Calculated properties

Ba2Be2SnO6 in R-3m by r2SCAN => D_calc 5.81 g cm⁻³, energy above the lowest-energy combination of other phases 45 meV/atom, cohesive energy (E_coh) 5.61 eV atom⁻¹
thallium chloroplatinate in Fm3̄m, #225 by r2SCAN+rVV10 => D_calc 5.95 g cm⁻³, energy above the lowest-energy combination of other phases -117 meV/atom, cohesive energy (E_coh) 3.12 eV atom⁻¹ [experimental value: density = 5.76 g/cm³ (290 K)]
AcCrAsF in P4/nmm, #129 by r2SCAN => formation energy per atom -2.15 eV atom⁻¹
Ir2MnAl in I4/mmm by r2SCAN => magnetization μ_0M (r2SCAN) 0.86 T, magnetic anisotropy field μ₀H_K calculated self-consistently with r²SCAN -7.1 T, upper bound on (BH)_max from self-consistent r2SCAN 0 kJ/m³, self-consistent magnetic hardness factor κ at the r2SCAN level 0.00
titanium hydride Ti₄H₅ in P4̄3m, #215 by r2SCAN => net spin moment 0.00 Bohr magnetons per atom
lutetium manganese copper carbide Lu₁₀Mn₁₂CuC₁₈ in R3m, #160 by r2SCAN => D_calc 8.91 g cm⁻³, energy above the lowest-energy combination of other phases 98 meV/atom, cohesive energy (E_coh) 5.69 eV atom⁻¹, density of states at the Fermi energy 0.09 per eV per atom
α-aluminum orthophosphate by PBE => theoretical E_gap 5.60 eV [experimental value: AlPO4 (phase not stated): optical gap = 8.1 eV]
hexagonal yttrium trihydride in P6₃cm, #185 by r2SCAN => D_calc 3.99 g cm⁻³, energy above the lowest-energy combination of other phases -73 meV/atom, cohesive energy (E_coh) 3.50 eV atom⁻¹ [experimental value: YH3 (hexagonal close-packed): density = 3.946 g/cm³ (X-ray density)]